Calculations on AgAl3Bi2Se2 in P-4m2 (at 2 GPa) with vdW-DF-cx yield a calculated band gap Eg of 0.00 eV.
Calculations on Al6Cu3Rh in P3m1 with mBEEF yield a calculated band gap Eg of 0.00 eV.
Calculations on CaPAsO6 in P312 (keeping the CaSbAsO6 lattice) with HSE06 yield a calculated band gap Eg of 4.00 eV.
With RS-DDH, we obtain for CH7N3O3 in P21/c a calculated band gap Eg of 7.81 eV.
Calculations on IrB2 in Pmmn (at 20 GPa) with HSE06 yield a calculated band gap Eg of 0.00 eV.
With HSE06, we obtain for NaCuS in Pnma (on the lattice of AgCuS) a calculated band gap Eg of 1.54 eV.
With PBE0@PBE, we obtain for YCaNa3Te4 in P-43m a calculated band gap Eg of 3.85 eV.
Calculations on C2H6N4S2 in P2_1/c with rVV10 yield a calculated band gap Eg of 1.57 eV.